We ran DFT (r2SCAN) on Ba6Hf4ReTcO18 (P2/m) and found that its incompressibility is 176 GPa.

We ran DFT (r2SCAN) on Ga16Si (No. 86) (spin-paired calculation) and found that its atomic volume is 19.2 Å³/atom.